DFT results

corundum (Al<sub>2</sub>O<sub>3</sub>), complex formed by O-site N and Al-site Zn, in its lowest form at each charge by DD-r2SCAN (remark: the pair may not be bound; its two charges lie on unlike sites or axes; not checked against measurements) => transition level above valence band (-1/-2) 5.04 eV, pressure coefficient of the transition level's height above the valence band (-1/-2) 14 meV/GPa, pressure coefficient of the transition level's depth below the conduction band (-1/-2) 36 meV/GPa
HfZrO4 (space group Pc), Mg on Hf's site next to interstitial H, net spin 1 μB at charge +2 and 0 μB at charge +1, in a metastable form at charge +1 by DD-r2SCAN (remark: the host itself traps this carrier about as well) => transition level above valence band (+2/+1) 0.98 eV, transition level below conduction band (+2/+1) 5.35 eV
c-Si, complex formed by a substitutional Bi atom and a substitutional Bi atom, net spin 0 μB at charge +2 and 1 μB at charge +1 by r2SCAN (remark: one charge is never the lowest (negative U); the pair isn't bound at some charges; depends on the cell's size; this method missed its lab check) => transition level above valence band (+2/+1) 0.47 eV, transition level below conduction band (+2/+1) 0.30 eV